Crystal	Case	Theory	Remark	log10 of the number of barrier crossings per second per free site from the gas at 1 Torr, 400 °C	log10 of the number of barrier crossings per second per free site from the gas at 1 Torr, 550 °C	log10 of the number of barrier crossings per second per free site from the gas at 1 Torr, 700 °C	log10 k_ads→TS (k in s⁻¹) at 400 °C	log10 k_ads→TS (k in s⁻¹) at 550 °C	log10 k_ads→TS (k in s⁻¹) at 700 °C
clean GaAs(111)B-2×2	reaction H2S(g) → SH* + H* (dissociative adsorption) at two atoms of one trimer (bare As and bare As), 1.66 nm² cell	transition-state theory on HSE06-D3(BJ)//r²SCAN+rVV10	r2SCAN+rVV10 missed its lab check on barriers	-8.6	-6.4	-4.9	-2.3	0.1	1.8